* C10H10Br4MnN2 (C2/c, monoclinic): r2SCAN+rVV10 G 8.6 GPa, Young modulus 23.0 GPa, lateral contraction ratio ν 0.34, calculated density 2.67 g/cm3, bulk modulus of elasticity 21.9 GPa, universal anisotropy factor AU 4.3
* CaLa2AlO (P4/mmm, tetragonal): DFT (r2SCAN) G 41.1 GPa, Young modulus 102 GPa, lateral contraction ratio ν 0.24, calculated density 4.88 g/cm3, bulk modulus of elasticity 64.9 GPa, universal anisotropy factor AU 0.23
* Sr6IrN (C2/m, monoclinic): r2SCAN+rVV10 G 12.8 GPa, Young modulus 31.9 GPa, lateral contraction ratio ν 0.25, calculated density 4.06 g/cm3, bulk modulus of elasticity 19.5 GPa, universal anisotropy factor AU 0.97
* Ti2Mn2IrPtAl2 (P-4m2): DFT (r2SCAN) G 94.2 GPa, Young modulus 240 GPa, lateral contraction ratio ν 0.28, calculated density 9.55 g/cm3, bulk modulus of elasticity 178 GPa, universal anisotropy factor AU 0.85
* AgGaGeSe4 (I-4, tetragonal): r2SCAN+rVV10 G 16.9 GPa, Young modulus 44.1 GPa, lateral contraction ratio ν 0.30, calculated density 5.29 g/cm3, bulk modulus of elasticity 37.1 GPa, universal anisotropy factor AU 1.5; vs lab value: AgGaGeSe4 (tetragonal, I-42d): density = 5.389 g/cm³ (calculated from X-ray cell)
* CaMg30MnO32 (P4/mmm, tetragonal): r2SCAN+U G 128 GPa, Young modulus 305 GPa, lateral contraction ratio ν 0.19, calculated density 3.65 g/cm3, bulk modulus of elasticity 164 GPa, universal anisotropy factor AU 0.15
* CaPtZnAl2 (I4mm, tetragonal): DFT (r2SCAN) G 32.4 GPa, Young modulus 86.0 GPa, lateral contraction ratio ν 0.33, calculated density 6.18 g/cm3, bulk modulus of elasticity 81.3 GPa, universal anisotropy factor AU 0.29
* CaI2 (P-3m1, trigonal): r2SCAN+rVV10 G 8.1 GPa, Young modulus 20.4 GPa, lateral contraction ratio ν 0.26, calculated density 4.05 g/cm3, bulk modulus of elasticity 13.7 GPa, universal anisotropy factor AU 1.2; vs lab value: density = 3.96 g/cm³ (hexagonal)